Calculated properties

Formula & Space group & Case & Theory & Remark & Result \\
\hline
Y2FeC2 & C2/m & (001) surface, 11.3 Å film & DFT-r2SCAN & - & near-Fermi-level density of states (DOS, window half-width ≈ 0.2 eV) 0.492 states/eV per atom; maximum site-projected spin moment 1.531 μB \\
BaPt2Ga2 & - & film, in (100) orientation,, ~9 Å thick & MS-B86bl & - & near-Fermi-level density of states (DOS, window half-width ≈ 0.2 eV) 0.448 states/eV per atom \\
orthorhombic TaVB3(001) & Cmcm & d_slab = 9.1 Å & DFT-HSE06 & - & near-Fermi-level density of states (DOS, window half-width ≈ 0.2 eV) 0.193 states/eV per atom \\
trigonal Nb6CN2(10-10) & P-31m & d_slab = 13.8 Å & r2SCAN+SOC & - & near-Fermi-level density of states (DOS, window half-width ≈ 0.2 eV) 0.570 states/eV per atom \\
tetragonal Nb2In5(100) & P4/mbm & d_slab = 15.0 Å & r2SCAN+D3(BJ) & - & near-Fermi-level density of states (DOS, window half-width ≈ 0.2 eV) 0.632 states/eV per atom \\
AgS2 & Pa-3 & (001) surface, 15.3 Å film & BEEF-vdW & - & near-Fermi-level density of states (DOS, window half-width ≈ 0.2 eV) 0.513 states/eV per atom \\
Ti2Nb5Mo & I4/mmm & (100) surface, 9.1 Å film & SOGGA & - & near-Fermi-level density of states (DOS, window half-width ≈ 0.2 eV) 1.459 states/eV per atom \\
tetragonal manganese mononitride & I4/m & - & DFT-HSE06 & - & near-Fermi-level density of states (DOS, window half-width ≈ 0.2 eV) 0.153 states/eV per atom \\
Zr2Co2Al & Immm & (100) surface, 4.0 Å film & DFT-r2SCAN & doubtful & near-Fermi-level density of states (DOS, window half-width ≈ 0.2 eV) 0.622 states/eV per atom \\
Fe5O8 & - & film, in (110) orientation,, ca. 10 Å thick, outermost oxygen exchanged for sulfur & DFT-PBEsol & - & near-Fermi-level density of states (DOS, window half-width ≈ 0.2 eV) 0.717 states/eV per atom; DOS spin polarization near EF -94.95 %; maximum site-projected spin moment 3.493 μB \\
orthorhombic InGa2Sb3(010) & C2221 & d_slab = 9.4 Å & PBEsol+D3(BJ) & doubtful: the cells may differ in a second way, such as a distortion that only some of them made, so their differences needn't come from the stated change & near-Fermi-level density of states (DOS, window half-width ≈ 0.2 eV) 0.377 states/eV per atom \\
orthorhombic In2Sn5(100) & Immm & d_slab = 8.4 Å & WC & - & near-Fermi-level density of states (DOS, window half-width ≈ 0.2 eV) 0.470 states/eV per atom \\
tetragonal VPd3Cu2(110) & P4/mmm & d_slab = 11.6 Å & DFT-HSE06 & - & near-Fermi-level density of states (DOS, window half-width ≈ 0.2 eV) 0.469 states/eV per atom \\
orthorhombic Ag2SbTe2Se(010) & Cmc21 & d_slab = 10.8 Å & DFT (LDA) & - & near-Fermi-level density of states (DOS, window half-width ≈ 0.2 eV) 0.258 states/eV per atom \\
Ru2Ir & P-3m1 & (10-10) surface, 4.7 Å film & DFT-r2SCAN & doubtful & near-Fermi-level density of states (DOS, window half-width ≈ 0.2 eV) 1.266 states/eV per atom \\
ScAu & - & (110) film, about 14 Å thick & DFT-HSE06 & - & near-Fermi-level density of states (DOS, window half-width ≈ 0.2 eV) 0.630 states/eV per atom \\